Within collision-limit rate theory on PBE0-D3(BJ)//ωB97X-D3(BJ), the gas-phase protolysis ScCp2Cl + N2H4 → Sc(NH2NH)Cp2 + HCl (remark: the same calculation in ωB97M-V missed its lab check on rates; no saddle was found, and the real rate may be far lower) is found to have an upper-bound log₁₀[k$_∞$(100 °C)/(cm³ molec⁻¹ s⁻¹)] of -23.4, an upper-bound log₁₀[k$_∞$(200 °C)/(cm³ molec⁻¹ s⁻¹)] of -20.7, an upper-bound log₁₀[k$_∞$(300 °C)/(cm³ molec⁻¹ s⁻¹)] of -18.9 and an upper-bound log₁₀[k$_∞$(400 °C)/(cm³ molec⁻¹ s⁻¹)] of -17.6.
Within collision-limit rate theory on PBE0-D3(BJ)//ωB97X-D3(BJ), the gas-phase protolysis InF3 + (CH3)2NNH2 → In(CH3N(CH3)NH)F2 + HF (remark: the same calculation in ωB97M-V missed its lab check on rates; no saddle was found, and the real rate may be far lower; the pair may be trapped as a complex) is found to have an upper-bound log₁₀[k$_∞$(100 °C)/(cm³ molec⁻¹ s⁻¹)] of -11.0, an upper-bound log₁₀[k$_∞$(200 °C)/(cm³ molec⁻¹ s⁻¹)] of -10.9, an upper-bound log₁₀[k$_∞$(300 °C)/(cm³ molec⁻¹ s⁻¹)] of -10.8 and an upper-bound log₁₀[k$_∞$(400 °C)/(cm³ molec⁻¹ s⁻¹)] of -10.7.
the gas-phase protolysis Cu(hfac)(cod) + CH3OH → Cu(CH3O)(cod) + Hhfac (Hhfac: hexafluoroacetylacetone (enol), cod: 1,5-cyclooctadiene, hfac: hexafluoroacetylacetonate) was studied in collision-limit rate theory on PBE0-D3(BJ)//ωB97X-D3(BJ) (remark: the same calculation in ωB97M-V missed its lab check on rates; no saddle was found, and the real rate may be far lower), where its upper-bound log₁₀[k$_∞$(100 °C)/(cm³ molec⁻¹ s⁻¹)] equals -28.3, its upper-bound log₁₀[k$_∞$(200 °C)/(cm³ molec⁻¹ s⁻¹)] equals -23.9, its upper-bound log₁₀[k$_∞$(300 °C)/(cm³ molec⁻¹ s⁻¹)] equals -21.1 and its upper-bound log₁₀[k$_∞$(400 °C)/(cm³ molec⁻¹ s⁻¹)] equals -19.1.
Within collision-limit rate theory on PBE0-D3(BJ)//ωB97X-D3(BJ), the gas-phase protolysis Co(tmeda)Cl2 + CH3CH(CH3)OH → Co(CH3CH(CH3)O)(tmeda)Cl + HCl (tmeda: tetramethylethylenediamine) (remark: the same calculation in ωB97M-V missed its lab check on rates; no saddle was found, and the real rate may be far lower) is found to have an upper-bound log₁₀[k$_∞$(100 °C)/(cm³ molec⁻¹ s⁻¹)] of -24.3, an upper-bound log₁₀[k$_∞$(200 °C)/(cm³ molec⁻¹ s⁻¹)] of -21.6, an upper-bound log₁₀[k$_∞$(300 °C)/(cm³ molec⁻¹ s⁻¹)] of -19.8 and an upper-bound log₁₀[k$_∞$(400 °C)/(cm³ molec⁻¹ s⁻¹)] of -18.6.
the homogeneous gas reaction in which Ga(C$_2$H$_5$)(CH$_3$)$_2$ and Al(CH$_3$)$_3$ swap ligands to yield Ga(CH$_3$)$_3$ and Al(C$_2$H$_5$)(CH$_3$)$_2$ was studied in collision-limit rate theory on PW6B95-D3(BJ)//ωB97X-D3(BJ) (remark: not checked against measurements; no saddle was found, and the real rate may be far lower), where its upper-bound log₁₀[k$_∞$(100 °C)/(cm³ molec⁻¹ s⁻¹)] equals -10.1, its upper-bound log₁₀[k$_∞$(200 °C)/(cm³ molec⁻¹ s⁻¹)] equals -10.0, its upper-bound log₁₀[k$_∞$(300 °C)/(cm³ molec⁻¹ s⁻¹)] equals -9.9 and its upper-bound log₁₀[k$_∞$(400 °C)/(cm³ molec⁻¹ s⁻¹)] equals -9.8.
the gas-phase insertion MoOCl4 + GeH2 → MoO(GeH2Cl)Cl3 was studied in collision theory for hard spheres 5 Å across (remark: not checked against measurements; no saddle was found, and the real rate may be far lower; one step's saddle wasn't found in DFT; may be far slower at low pressure), where its upper-bound log₁₀[k$_∞$(100 °C)/(cm³ molec⁻¹ s⁻¹)] equals -9.5, its upper-bound log₁₀[k$_∞$(200 °C)/(cm³ molec⁻¹ s⁻¹)] equals -9.5, its upper-bound log₁₀[k$_∞$(300 °C)/(cm³ molec⁻¹ s⁻¹)] equals -9.4 and its upper-bound log₁₀[k$_∞$(400 °C)/(cm³ molec⁻¹ s⁻¹)] equals -9.4.
Within collision-limit rate theory on r2SCAN-D4//ωB97X-D3(BJ), the homogeneous gas reaction in which Rh(CH$_2$CHCH$_2$)(CO)$_2$ and Ga(CH$_3$)$_3$ swap ligands to yield Rh(CH$_3$)(CO)$_2$ and Ga(CH$_2$CHCH$_2$)(CH$_3$)$_2$ (remark: not checked against measurements; no saddle was found, and the real rate may be far lower) is found to have an upper-bound log₁₀[k$_∞$(100 °C)/(cm³ molec⁻¹ s⁻¹)] of -30.3, an upper-bound log₁₀[k$_∞$(200 °C)/(cm³ molec⁻¹ s⁻¹)] of -25.5, an upper-bound log₁₀[k$_∞$(300 °C)/(cm³ molec⁻¹ s⁻¹)] of -22.4 and an upper-bound log₁₀[k$_∞$(400 °C)/(cm³ molec⁻¹ s⁻¹)] of -20.2.
Within collision-limit rate theory on PBE0-D3(BJ)//ωB97X-D3(BJ), the gas-phase protolysis Cu(P(CH3)3)(acac) + CH3OH → Cu(P(CH3)3)(CH3O) + Hacac (Hacac: acetylacetone (enol), acac: acetylacetonate) (remark: the same calculation in ωB97M-V missed its lab check on rates; no saddle was found, and the real rate may be far lower) is found to have an upper-bound log₁₀[k$_∞$(100 °C)/(cm³ molec⁻¹ s⁻¹)] of -19.3, an upper-bound log₁₀[k$_∞$(200 °C)/(cm³ molec⁻¹ s⁻¹)] of -17.0, an upper-bound log₁₀[k$_∞$(300 °C)/(cm³ molec⁻¹ s⁻¹)] of -15.4 and an upper-bound log₁₀[k$_∞$(400 °C)/(cm³ molec⁻¹ s⁻¹)] of -14.3.